{"formula": "Re8CrFeSi6", "sg": "I-42m, no. 121", "xc": "r2SCAN", "magnetization M [μ_B/atom]": 0.2}
{"formula": "MgTaIr2", "sg": "P4/mmm", "xc": "r2SCAN", "calculated bandgap [eV]": 0.0}
{"formula": "MnFeGa", "sg": "I4mm, no. 107", "xc": "r2SCAN", "remark": "doubtful: it relaxed to a cell whose proportions differ from the given one's by over 8%; without LO-TO splitting", "highest optical phonon frequency at Γ [1/cm]": 252}
{"formula": "Mn4GeS8", "sg": "R-3m", "xc": "r2SCAN", "mean density of states in a window of roughly ±0.4 eV centred on E_F [states/eV per atom]": 0.324, "spin polarization around the Fermi energy [%]": 84.99, "largest local spin magnetic moment μ_spin [μ_B]": 4.168}
{"formula": "Zr2Ta2WC5", "sg": "C2/m", "case": "(100) surface, 4.6 Å film", "xc": "r2SCAN", "vacuum work function [eV]": 4.7}
{"formula": "InAlBP3", "sg": "Pmn21, no. 31", "xc": "PET-OMat-S (machine-learned potential)", "Voigt–Reuss–Hill shear modulus [GPa]": 50.81, "E_Hill [GPa]": 127.4, "Poisson's ratio (Hill)": 0.254, "empirically predicted hardness H_V [GPa]": 7.673, "polycrystalline longitudinal sound velocity [km/s]": 6.539, "polycrystalline shear wave velocity [km/s]": 3.758}
{"formula": "wolframite-type MgMoO4", "sg": "P2/c", "case": "Si substituting for Mg, 25% Si", "xc": "LDA", "remark": "doubtful: a missing or small moment may come from starting with too little spin, or none", "net spin magnetisation per cell [μ_B]": 0.001, "largest local spin magnetic moment μ_spin [μ_B]": 0.000}
{"formula": "Pt3AgCu2Al2", "sg": "Pmmm, no. 47", "xc": "r2SCAN", "mean density of states in a window of roughly ±0.4 eV centred on E_F [states/eV per atom]": 0.240}
{"formula": "Ta2W3Mo2", "sg": "C2/m, no. 12", "case": "neutral point defect V_Ta, 28-atom cell", "xc": "r2SCAN", "mean density of states in a window of roughly ±0.4 eV centred on E_F [states/eV per atom]": 0.559}
{"formula": "Sc3IrGa5", "sg": "P-62m, no. 189", "xc": "PBEsol", "remark": "without LO-TO splitting", "highest optical phonon frequency at Γ [1/cm]": 248}
{"formula": "MnCo5Ga6", "sg": "Immm", "case": "(001) surface, 12.0 Å film", "xc": "r²SCAN+rVV10", "mean density of states in a window of roughly ±0.2 eV centred on E_F [states/eV per atom]": 0.390, "spin polarization around the Fermi energy [%]": 0.56, "largest local spin magnetic moment μ_spin [μ_B]": 3.515}
{"formula": "BaCo2N2", "case": "(101) film, about 8 Å thick (on the ordered crystal's own axes), with Cu for the outermost Co", "xc": "BEEF-vdW", "vacuum work function [eV]": 3.3}